DFT results

formula	space group	system	method	hydrogen uptake in atoms per formula unit
hexagonal Ho₃Mg₃RhGa₂	P-62m	element: H	the filling of voids (a learned potential's choice of filling)	3